Calculations on wurtzite Ga₀.₅₆₅Sc₀.₄₃₅N, 180° domain wall, (10-10) wall plane (zigzag inversion domain boundary (IDB*), single random configuration of 216 sites) with HSE06 on r2SCAN+rVV10 geometries (remark: not checked against measurements) yield a domain wall energy per unit area of 191 mJ/m² and a mean E_b for domain wall motion by one step, wall kept flat of 240 mJ/m².
Calculations on the 180° domain wall on (010) in polar orthorhombic (Pca21) Hf0.5Zr0.5O2 (with the tetragonal pattern reversed and the polar layers shifted by half a cell, cations ordered in planes that alternate along c, at +2% biaxial strain across the polar axis) with r2SCAN+rVV10 (remark: not checked against measurements) yield a domain wall energy per unit area of 286.8 mJ/m², a barrier for the whole wall to move one step, with oxygen staying in its cation tetrahedron of 342.9 mJ/m², a polarization discontinuity across the wall, O retained in its cation tetrahedron of 92.3 μC/cm2 and an interfacial expansion normal to the DW of 4 pm.